Task: estimate the DFT-PBE result for In2Al3PAs4 [Cm].
Answer: lowest optical phonon at the zone centre (negative if imaginary) 53.05 cm⁻¹

Task: estimate the MACE-MPA-0 (machine-learned potential) result for Fe13Sn3 [Pm-3m].
Answer: volume 13.3 Å³/atom